DFT results

| Formula | Symmetry | Method | Result |
|---|---|---|---|
| LiZn4P3 | Cm, #8 | r²SCAN | density-of-states mass of the electrons 0.49 mₑ; electron mass in the lightest direction 0.23 mₑ; electron mass in the heaviest direction 0.28 mₑ; electrons' distance to the next band at their edge 1.64 eV; density-of-states mass of the holes 0.77 mₑ; hole mass in the lightest direction 0.27 mₑ |
| Na2MgGeS4 | I-4, #82 | r²SCAN | computed least direct gap 3.47 eV |